First-principles data

According to DFT (r2SCAN), MnS2 (space group Fd-3m, #227) (lattice parameters set to TiS2 values) has an average nearest-neighbor distance of 2.368 Å and a ⟨dNN⟩ (Mn site, 6-fold coordination) of 2.368 Å.